First-principles data

[r²SCAN] NaEuBO3 [C2/m]: hole mass (along a) = 10 m_e, hole mass (along b) = 16 m_e